DFT results

| formula | symmetry | case | method | largest lasting moment of a d shell in the paramagnet [μB] | largest instantaneous moment of a d shell [μB] | mass enhancement of the quasiparticles |
|---|---|---|---|---|---|---|
| calcium nickel tin germanide (CaNiSn2Ge) | I4mm | - | PBEsol+DMFT | 0.028 | 0.939 | 1.062 |
| Ru-Co-Ni compound RuCo2Ni2 | R-3m | +1.6% biaxial strain in the (0001) plane, other dimensions held | PBEsol+DMFT | 1.082 | 1.728 | 2.554 |
| Mg-Co-In compound MgCo2In | Fm-3m | - | PBEsol+DMFT | 0.289 | 1.388 | 1.716 |
| ZrV4Hf | F-43m | - | PBEsol+DMFT | 0.472 | 1.965 | 1.308 |